rSCAN gives ordered SnS1.75Se0.25 (space group No. 160) a calculated VBM–CBM gap of 1.21 eV.